First-principles data

Within WC, Co3Ru3NbTa (P4mm, #99) is found to have a density of states within about 0.2 eV of the Fermi level of 1.099 states/eV per atom.